First-principles data

r2SCAN predicts that a Si dangling bond (backed by two O and one Si) with added NH2 near the interface of SiO2 on Si0.75Ge0.25(110) strained to Si (1.4 Å into the amorphous SiO2 from interface 1) (remark: one site in one model; the site was built around H, so may be tight; a lower structure may be missing; not checked against measurements) has an E_B vs. free NH₂ radical, positive if bound, constant charge 0 of 4.40 eV, an E_bind (> 0 for bound) with respect to free NH₂•, E_F at VBM(Si₀.₇₅Ge₀.₂₅) of 4.35 eV, a passivation energy relative to a free NH₂ radical (positive for binding), mid-gap Fermi level in Si₀.₇₅Ge₀.₂₅ of 4.40 eV and a binding energy (bound if positive) w.r.t. the free NH₂ radical, n-type limit with E_F at the CBM of Si₀.₇₅Ge₀.₂₅ of 4.40 eV. r2SCAN gives a Ga dangling bond with three N back-bonds and added NH₂ near the Si₃N₄ interface on the polar faces of GaN (Si₃N₄/GaN interface 1, gallium-polar (0001) orientation of the GaN, 0.6 Å into the GaN) (remark: one site in one model; the site was built around H, so may be tight; a lower structure may be missing; the passivant also bonds to other atoms; its depth differs with its charge; not checked against measurements) an E_B vs. free NH₂ radical, positive if bound, constant charge 0 of 4.59 eV, an E_bind (> 0 for bound) with respect to free NH₂•, E_F at VBM(GaN) of 2.63 eV and a passivation energy relative to a free NH₂ radical (positive for binding), mid-gap Fermi level in GaN of 3.81 eV.